DFT results

1. ThFe<sub>4</sub>P<sub>12</sub> [Im-3], neutral Fe monovacancy, 34-atom cell: r²SCAN mean radial displacement of the defect's first coordination shell (positive outward) 0.059 Å, largest displacement magnitude among host-lattice atoms 0.069 Å
2. Hg<sub>2</sub>AsCl<sub>2</sub> [C2/m], neutral Hg-on-Cl antisite defect (site 2 of 3), 40-atom cell: r²SCAN mean radial displacement of the defect's first coordination shell (positive outward) 0.073 Å, largest displacement magnitude among host-lattice atoms 0.334 Å
3. LaYCu2O2Te2 [P4mm], neutral O vacancy, 32-atom cell: r²SCAN mean radial displacement of the defect's first coordination shell (positive outward) 0.060 Å, largest displacement magnitude among host-lattice atoms 0.086 Å
4. ordered MoS<sub>1.5</sub>Se<sub>0.5</sub> [P-6m2], neutral Se-on-Mo antisite defect (site 2 of 3), 36-atom cell: r2SCAN+rVV10 mean radial displacement of the defect's first coordination shell (positive outward) 0.129 Å, largest displacement magnitude among host-lattice atoms 0.170 Å
5. PtNi<sub>6</sub>AgAl<sub>8</sub> [Cmmm], neutral Ag-on-Ni antisite defect (site 3 of 3), 32-atom cell: r²SCAN mean radial displacement of the defect's first coordination shell (positive outward) 0.105 Å, largest displacement magnitude among host-lattice atoms 0.266 Å
6. Fe8Al [I4/mmm], neutral Al-on-Fe antisite (next to 2 Al and 12 Fe), 27-atom cell: r²SCAN mean radial displacement of the defect's first coordination shell (positive outward) 0.007 Å, largest displacement magnitude among host-lattice atoms 0.062 Å
7. Zr<sub>3</sub>IrRhNiAl<sub>3</sub> [P3], neutral Zr-on-Al antisite defect, 27-atom cell: r²SCAN mean radial displacement of the defect's first coordination shell (positive outward) 0.068 Å, largest displacement magnitude among host-lattice atoms 0.166 Å
8. Ti<sub>5</sub>CN<sub>4</sub> [I4/mmm], neutral Ti monovacancy (next to 4 C and 2 N), 50-atom cell: r²SCAN mean radial displacement of the defect's first coordination shell (positive outward) 0.055 Å, largest displacement magnitude among host-lattice atoms 0.106 Å
9. Hf<sub>4</sub>Zr<sub>3</sub>N<sub>7</sub> [C2/m], neutral N monovacancy (site 2 of 4), 42-atom cell: r²SCAN mean radial displacement of the defect's first coordination shell (positive outward) 0.038 Å, largest displacement magnitude among host-lattice atoms 0.058 Å
10. Zr<sub>2</sub>Ir<sub>2</sub>CoNiAl<sub>2</sub> [P-4m2], neutral Co monovacancy, 32-atom cell: r²SCAN mean radial displacement of the defect's first coordination shell (positive outward) -0.039 Å, largest displacement magnitude among host-lattice atoms 0.104 Å
11. ZrTi<sub>2</sub>In<sub>5</sub> [I4/mmm], neutral Ti monovacancy, 32-atom cell: r²SCAN mean radial displacement of the defect's first coordination shell (positive outward) -0.025 Å, largest displacement magnitude among host-lattice atoms 0.106 Å
12. HfNb<sub>2</sub>VN<sub>4</sub> [P3m1], neutral Hf-on-Nb antisite defect (site 1 of 2), 32-atom cell: r²SCAN mean radial displacement of the defect's first coordination shell (positive outward) 0.023 Å, largest displacement magnitude among host-lattice atoms 0.027 Å
13. RbNaMg<sub>2</sub>P<sub>2</sub> [P4mm], neutral Rb monovacancy, 24-atom cell: r²SCAN mean radial displacement of the defect's first coordination shell (positive outward) -0.068 Å, largest displacement magnitude among host-lattice atoms 0.189 Å
14. ordered Hf<sub>0.5</sub>Zr<sub>0.5</sub>N [Pmmn], neutral Hf monovacancy, 32-atom cell: r²SCAN mean radial displacement of the defect's first coordination shell (positive outward) 0.115 Å, largest displacement magnitude among host-lattice atoms 0.127 Å
15. RuAgBi<sub>2</sub>O<sub>6</sub> [R3], neutral Bi monovacancy (site 2 of 2), 30-atom cell: r²SCAN mean radial displacement of the defect's first coordination shell (positive outward) 0.177 Å, largest displacement magnitude among host-lattice atoms 0.294 Å
16. InGa3N4 [P-4m2], neutral Ga-on-In antisite, 32-atom cell: r²SCAN mean radial displacement of the defect's first coordination shell (positive outward) -0.155 Å, largest displacement magnitude among host-lattice atoms 0.156 Å
17. Ti<sub>2</sub>ZnAl [P4/mmm], neutral Ti monovacancy, 32-atom cell: r²SCAN mean radial displacement of the defect's first coordination shell (positive outward) -0.030 Å, largest displacement magnitude among host-lattice atoms 0.058 Å
18. Ba2Au4AgSi3 [P-4m2], neutral Ag-on-Au antisite (site 2 of 3), 30-atom cell: r²SCAN mean radial displacement of the defect's first coordination shell (positive outward) 0.087 Å, largest displacement magnitude among host-lattice atoms 0.140 Å
19. ordered Hf<sub>0.5</sub>Ti<sub>0.5</sub>O<sub>2</sub> [Pnc2], neutral Ti monovacancy, 24-atom cell: HSE mean radial displacement of the defect's first coordination shell (positive outward) 0.299 Å, largest displacement magnitude among host-lattice atoms 0.564 Å
20. NbWMo<sub>2</sub>Se<sub>8</sub> [Imm2], neutral Se monovacancy (site 4 of 4), 24-atom cell: r2SCAN+rVV10 mean radial displacement of the defect's first coordination shell (positive outward) -0.189 Å, largest displacement magnitude among host-lattice atoms 0.256 Å
21. GaAl<sub>5</sub>P<sub>6</sub> [P-4m2], neutral Ga-on-Al antisite defect (site 3 of 3), 48-atom cell: r²SCAN mean radial displacement of the defect's first coordination shell (positive outward) -0.001 Å, largest displacement magnitude among host-lattice atoms 0.004 Å
22. BaCuBiAs [P4/nmm], neutral Bi monovacancy, 32-atom cell: r²SCAN mean radial displacement of the defect's first coordination shell (positive outward) -0.144 Å, largest displacement magnitude among host-lattice atoms 0.144 Å
23. Sc<sub>3</sub>Cu<sub>2</sub>Ga<sub>9</sub> [Immm], neutral Cu monovacancy, 42-atom cell: r²SCAN mean radial displacement of the defect's first coordination shell (positive outward) -0.066 Å, largest displacement magnitude among host-lattice atoms 0.280 Å
24. TiZr<sub>2</sub>TaSe<sub>8</sub> [C2/m], neutral Se monovacancy (site 3 of 4), 24-atom cell: r2SCAN+D3(BJ) mean radial displacement of the defect's first coordination shell (positive outward) 0.383 Å, largest displacement magnitude among host-lattice atoms 0.507 Å